According to PBEsol+SOC, TiNbMoCo (Imm2) has a N(E) within ~0.2 eV of E_F of 1.176 states/eV per atom.